Computed values

* initially clean Mo(100) after adsorption of 15.2 Br atoms per nm², 0.79 nm² supercell: r²SCAN+rVV10 (remark: a rebuilt layer, which a real surface needn't reach; r2SCAN+rVV10's magnetism here may be an artefact; this method missed its lab check on level shifts) Φ 5.87 eV, ΔΦ relative to the unmodified surface 1.71 eV
* gallium nitride (GaN), iron-on-gallium substitution next to a tin-on-gallium substitution, charge +1, spin 5/2, about Cs symmetry, nucleus: Fe with 4 N at 1.95 to 1.99 Å, part of the defect and with the most spin: PBEsol on HSE06 geometries net spin within the atom's Voronoi cell 3.822 electrons
* HCN* dissociation to CN* + H* at the (100) surface of iridium: RPBE//rev-vdW-DF2 transition-state energy relative to the adsorbed reactant 0.75 eV, E_a,app (from the gas-phase reactant) -0.74 eV
* In vacancy near the In-terminated InAs(001)/HfO2 interface, 6.7 Å into the InAs from interface 2, the lower cation-terminated (001) face of InAs against HfO2, at a site bonded to 4 As: DFT-r2SCAN (remark: one site in one model; one charge is only metastable; a broken-symmetry spin state; the same calculation in HSE06 missed its lab check) ε(-1/-2) − E_VBM, InAs 0.07 eV
* O vacancy holding one H in amorphous In-Si oxide (In:Si = 5:1), 11 sampled electron trap sites, E_F at the CBM: HSE06 (relaxed in HSE06) (remark: a learned potential made the glass; not checked against measurements) proportion of sites with equilibrium charge state +1 100 %
* 3C-silicon carbide, silicon self-interstitial, net spin moment: 1 μB for charge +3, 2 μB for charge +2: HISS (remark: the spin is unsure; depends on the cell's size; such values missed their lab check) E_em^vert (e⁻ capture, initial q = +3) 0.40 eV, vertical excitation energy from the defect level to the CBM, initial charge state +2 0.68 eV, vertical transition energy for radiative hole capture, initial charge state +2 2.08 eV, vertical photoionization energy for hole emission from charge state +3 2.35 eV
* α-cristobalite SiO2(101) with 4.9 single silanols per nm², etch step (*O)3SiF + H2O(g) → (*O)2SiF(OH) + *OH (H2O breaking the Si-O back bond; biaxially strained by -4%), 1.50 nm² cell: HSE06-D3(BJ)//r²SCAN+rVV10 with a CCSD(T) cluster correction (remark: r2SCAN+rVV10 missed its lab check on barriers) forward barrier from the adsorbed state 2.07 eV, E(TS) − E(separated reactants) 1.42 eV, reverse barrier 1.61 eV
* a shorted capacitor of wurtzite AlN (0001) between WSi2(110) electrodes, 8 cation planes thick, tetragonal WSi2 strained to fit the film, abrupt single-domain model, polarized from bottom to top, with one N moved from the film's outermost layer into the electrode at the bottom interface, one per 75 Å², neutral cell: PBEsol on r²SCAN+rVV10 geometries (remark: not checked against measurements; an electrode reconstructed) ΔE for N transfer (film → electrode) 2.84 eV
* tantalum carbide (TaC) [Fm-3m], under uniaxial tension along [110], all other stress components relaxed: DFT-PBEsol (remark: past the first instability in r2SCAN) true tensile stress σ at ε = 10% 39.5 GPa, true tensile stress σ at ε = 12.5% 45.7 GPa, true tensile stress σ at ε = 15% 50.5 GPa, true tensile stress σ at ε = 17.5% 53.6 GPa, true tensile stress σ at ε = 20% 55.4 GPa, true tensile stress σ at ε = 22.5% 57.3 GPa
* polar orthorhombic (Pca21) ZrO2 with Sc on 6.25% of the cation sites and H on 3.12% of the anion sites, 0 GPa, Zr30Sc2O62H2 quasirandom supercell, single configuration: r²SCAN+rVV10 one third of the trace of the static dielectric tensor at fixed strain 24.4, static dielectric constant along the long a axis at fixed strain 20.8, static dielectric tensor component ε_22 at constant strain 25.6, static relative permittivity ε_r along the polar c-axis at constant strain 26.7
* ordered In0.25Al0.75P [P-43m], tungsten-on-indium substitution, ordered alloy: r²SCAN with HSE06 band edges (remark: spin-orbit coupling matters here, and is left out; less sure for a partly filled d or f shell; a charge may not be stable; the host's gap may be too narrow) (2+/1+) CTL above the VBM 0.14 eV, (2+/1+) CTL below the CBM 2.27 eV
* zirconium silicate (ZrSiO4) [I41/amd], phosphorus-on-silicon substitution next to hydrogen in an interstitial position, charge -1, spin 1/2, about C1 symmetry, nucleus: Si with 4 O at 1.62 to 1.63 Å, 3.01 Å from the atom with the most spin: DD-PBE0 on HSE06 geometries (remark: this charge is never the stable one) net spin within the atom's Voronoi cell 0.000 electrons
* uncovered (0001) face of ruthenium, band of the antisymmetric C-H stretch of CH3 bonded to N (the 3rd highest in wavenumber of 3 such; one mode per cell) at the reacting site after the step Ta(NMe2)5 → Ta(NMe2)4* + NMe2*, 1.0 nm² surface cell: DFT-PBEsol (remark: not checked against measurements; another conformer than in r2SCAN+rVV10; the product may have lower forms) surface-normal component of the infrared intensity per cell 2.7 km/mol
* MoO2Br2* dissociation into MoO2Br* and Br* on the Si-terminated (112) surface of tetragonal MoSi2 with 7.3 preadsorbed H atoms per nm², supercell area of 1.24 nm²: RPBE//rev-vdW-DF2 (remark: the surface itself rearranges; the layer rearranges into a higher form than its reference, and a lower one may exist; the saddle has no imaginary mode on a rigid slab) transition-state energy relative to the adsorbed reactant 0.81 eV
* pristine β-Ga2O3(010), F atom (in F4Mo; bonded to Mo; F-Mo 1.83 Å) of reacted MoF6 (split into F4Mo (on Ga and O) and 2 × F (on Ga)), 0.73 nm⁻² coverage: r²SCAN on r²SCAN+rVV10 geometries (remark: the surface is metastable, as it has a lower form; other products may be lower; less sure, as electrons probably drifted into a level that the hole pulls down) Bader atomic charge q(F) in the core-hole final state, hole charge counted 0.06 e, increase in the adsorbate's Bader electron population with the core hole (an overestimate of the charge transfer) 0.58
* an O vacancy in amorphous SnO2, mean over sites: DFT-HSE06 (remark: a learned potential made the glass; not checked against measurements; the RPA puts such levels lower in energy; some of its traps are shallow in r2SCAN, and may ionise in a larger cell; at some sites another trap is over 1 eV lower) (2+/0) CTL below the CBM -0.76 eV, thermodynamic transition level ε(+2/0) measured downwards from the CBM, after any downhill hop in each charge state -0.87 eV, depth of the +2/0 charge-transition level below the conduction-band minimum, same site for both charge states -0.44 eV
* amorphous In-Ga-O with In:Ga = 1:2, In atom (bonded to 5 O; to 6 O without the defect; 3.95 Å from the defect) at interstitial H (charge +1; as a hydroxyl; nearest metals Ga at 2.2 Å, Ga at 2.4 Å, Ga at 2.7 Å, Ga at 2.7 Å and Ga at 2.8 Å): DFT-r2SCAN (remark: not checked against measurements; a learned potential made the glass; includes a lasting rearrangement of the glass; without the cell's charged background, about 0.2 eV higher per unit of positive charge; with the core hole its sign may differ) initial-state chemical shift of the In 1s binding energy from its mean in the defect-free film -0.07 eV, In 1s BE shift (initial state only, same atom, defective minus pristine) 0.16 eV
* carbon (C) [Fd-3m], substitutional germanium dopant next to a substitutional magnesium dopant, charge -1, spin 1/2, about Cs symmetry, nucleus: Mg with 9 C at 1.81 to 2.22 Å and 1 Ge at 2.25 Å, part of the defect, 1.81 Å from the atom with the most spin: DD-PBE0 on HSE06 geometries ²⁵Mg quadrupolar coupling constant C_Q -17.0 MHz, net spin within the atom's Voronoi cell 0.022 electrons
* monoclinic ZrO2 [P21/c], C on O's site next to Ta on Zr's site, charge 0, spin 1/2, on the O site with 4 Zr at a mean 2.21 Å, about C1 symmetry, nucleus: O with 3 Zr at 2.15 to 2.28 Å and 1 Ta at 2.21 Å, 2.54 Å from the atom with the most spin: r²SCAN on HSE06 geometries (remark: this charge is never the stable one; in a test radical the isotropic part was over 25% off the all-electron value) ¹⁷O isotropic hyperfine coupling constant -24.9 MHz, anisotropic part b of the ¹⁷O hyperfine interaction (A∥ = a_iso + 2b) -9.49 MHz
* bare TiN (100) substrate, Ta atom (in C12H29N3Ta; bonded to 3 N, and to N of the surface) of the adsorbed product of the step Ta(NtBu)(NEt2)3 → Ta(NtBu)(NEt2)2* + NEt2*, 0.86 nm⁻² coverage: PBEsol ΔSCF on r²SCAN+rVV10 geometries (remark: not checked against measurements; the product may have lower forms; less sure for a transition metal in a compound) core-level Ta 4f7/2 binding-energy shift (relative to Ta bonded to 4 N in gaseous Ta(NtBu)(NEt2)3, after adding the adsorbate-free surface's work function) -1.78 eV
* ditantalum nitride (Ta2N) [P-31m], one added atom of manganese, occupying a N site after displacing its N atom: DFT-r2SCAN QTAIM atomic charge q(Mn) -1.11 e, μ(Mn) 0 μ_B, relaxation volume ΔV_rel 14.8 Å³, closest Mn-N contact 2.11 Å, closest Mn-Ta contact 2.33 Å
* amorphous In-Zn-O with In:Zn = 1:3, O atom (neighbours Zn at 1.88 Å (which has 4 O), Zn at 1.94 Å (4 O), Zn at 1.97 Å (4 O), Zn at 1.99 Å (4 O)), pristine, quenched model 6, 1 eV broadening, energies calibrated against the measured ZnO peak: LAK with a full core hole on r²SCAN geometries (remark: such values missed their lab check; a learned potential made the glass) O K-edge absorption threshold (taken at a cross-section of 0.25 Mb) 532.25 eV, O K-edge XAS centroid (528–548 eV) 538.53 eV, O K-edge XANES peak energy (peak 1 of 3) 533.7 eV, hν at the 2nd of 3 O K-edge absorption maxima 536.2 eV, O K-edge absorption peak energy (3rd of 3 peaks) 544.7 eV
* Pd(111) with 3.8 Br/nm² on the terrace, etch step *PdBr + *Br → PdBr2(g) (the Pd is an adatom, and takes Br from the terrace), 1.05 nm² supercell: RPBE//r²SCAN+rVV10 (remark: not checked against measurements; its electronic state is in doubt; the open-shell product is less sure) energy change of reaction through to fully separated products 1.63 eV, energy change on desorption of the gaseous product 1.98 eV, E_des of the product from its lowest-energy adsorbed state found 2.09 eV
* Si(100)-(2×1)-H phase with all dimers doubly occupied as H–Si–Si–H, band of the skeletal bend at C bonded to three C and N (mixed with the motion of the slab's own bonds; the lower in wavenumber of 2 such; 3 modes per cell) at the reacting site after the step Si-H* + Mo(NtBu)2(NMe2)2 → Si-Mo(NtBu)2(NMe2)* + HNMe2, 1.2 nm² surface cell: r²SCAN+rVV10 (remark: not checked against measurements; the product may have lower forms) surface-normal component of the infrared intensity per cell 0.3 km/mol
* Si dangling bond (backed by three N) after H addition, near the interface of Si3N4 on the polar faces of GaN, 1.0 Å into amorphous Si3N4 from interface 2 (N face, (000-1), of GaN): DFT-r2SCAN (remark: one site in one model; a lower structure may be missing; a form with H as a separate proton is probably lower; not checked against measurements) energy gained by binding H, relative to interstitial H 1.8 Å into a-Si3N4, for E_F at the GaN valence-band edge -3.62 eV, E_b (>0 bound) vs. interstitial H at 1.8 Å in a-Si3N4, E_F at mid-gap of GaN -1.26 eV
* aluminum nitride (AlN), oxygen-on-nitrogen substitution next to an oxygen-on-nitrogen substitution, charge -1, spin 1/2, about C1 symmetry, nucleus: Al with 4 N at 1.85 to 1.90 Å, 5.32 Å from the atom with the most spin: r²SCAN on HSE06 geometries (remark: this charge is never the stable one) ²⁷Al nuclear quadrupole coupling constant (NQCC) -3.07 MHz, net spin within the atom's Voronoi cell 0.009 electrons
* the aqueous cleavage of the Ti-O bond of Ti(OH)3-OTi(OH)3 (a cluster model of TiO2) by water (helped by NH3), 3 further explicit waters, etchant at 1 mol/L, hydrolysis: r²SCAN-D4/SMD//B3LYP-D4 (remark: this method missed its lab check; includes the metal's uptake of water; the metal may hold too few waters; forms with a further bridge, which can be much lower, were left out) Gibbs free energy of activation for Ti–O bond cleavage at 25 °C relative to the separated reactants 15.8 kJ mol⁻¹
* gaseous La(NH2)(NMe2)2⁻, doublet, anion of: amidobis(dimethylamido)lanthanum: ωB97X-D3(BJ) ZPVE 4.981 eV
* glassy La2O3, reaction La-O + H2 → La-H + H-O of one molecule with one La-O bond, at one 2.39 Å bond picked for a low transition state and for a low product, with the attacked La bonded to 6 O, and the leaving O to 3 La at angles of 105° and 106° to the bond, before the molecule comes: r²SCAN+rVV10 (remark: a learned potential made the glass) Bader charge on the attacked La atom 2.10 e, atoms-in-molecules (AIM) net charge of the leaving oxygen -1.36 e
* Si vacancy with added 4 H near the interface of HfO2/SiO2 on Si(001), top interface SiO2/Si(001), no. 1, 3.0 Å on the Si side: DFT-HSE06 (remark: one site in one model; a nearby site is lower; a lower state of another sort isn't counted; not checked against measurements) binding energy (positive if bound) relative to 4 separate atoms of interstitial H 6.5 Å into the Si (Fermi level at the VBM of Si) 6.55 eV, binding energy (positive if bound) relative to 4 separate atoms of interstitial H 6.5 Å into the Si (Fermi level at mid-gap of Si) 8.91 eV
* H interstitial near the a-SiO2/β-Ga2O3(010) interface, on the a-SiO2 side, 0.6 Å from interface 2, bonds: 1 O at charge +1, 1 Ga at charge -1: DFT-r2SCAN (remark: one site in one model; the same calculation in HSE06 missed its lab check) effective correlation energy U (negative for negative-U behavior), charge state 0 -3.86 eV
* the reaction Si2H6* → 2 SiH3* on Si-terminated NiSi2(111) precovered with 15.6 Si per nm², 1.15 nm² cell: harmonic transition-state theory on RPBE//rev-vdW-DF2 (remark: the reactant is unbound in this method, so this means little) lg(k_fwd/s⁻¹) at 200 °C -1.8, lg(k_fwd/s⁻¹) at 300 °C 0.5, lg(k_fwd/s⁻¹) at 400 °C 2.2